Calculated properties

crystal & space group & functional & DOS within ~0.4 eV of E$_{F}$ [states/eV per atom] \\
\hline
Ba3Ti2O6 & I4/mmm & optPBE-vdW & 0.455 \\